When CuScSe₂ (space group I-42d, tetragonal) is calculated with r2SCAN+SOC (remark: doubtful), the harmonic mean of the directional hole effective masses is 1.651 m_0. When BeZn4SeTe4 (space group R3m) is calculated with DFT (r2SCAN), the harmonic mean of the directional hole effective masses is 0.285 m_0. We ran DFT (r2SCAN) on Fr2AgScBr2Cl4 (space group I4/mmm) and found that its harmonic mean of the directional hole effective masses is 0.806 m_0. When PbBi2SnO6 (space group R3) is calculated with DFT (r2SCAN), the harmonic mean of the directional hole effective masses is 1.349 m_0. We ran DFT (r2SCAN) on Al₂KLiS₄ (space group I-4, tetragonal) (remark: doubtful) and found that its harmonic mean of the directional hole effective masses is 2.593 m_0. We ran DFT (r2SCAN) on Mg₂Pb₂SSe₃ (space group P3m1, trigonal) and found that its harmonic mean of the directional hole effective masses is 1.070 m_0. When CsF₂Fr₂H (space group C2/m, monoclinic) is calculated with DFT (r2SCAN), the harmonic mean of the directional hole effective masses is 8.345 m_0, the frequency of the highest optical mode at Γ in the computed cell is 679.2 1/cm and the mixing enthalpy with respect to P-3m1 Fr₃HF₂ and P-3m1 Cs₃HF₂ is 1.589 meV/atom. When Ti3TeO5 (space group P31m) is calculated with SCAN+rVV10, the harmonic mean of the directional hole effective masses is 2.089 m_0.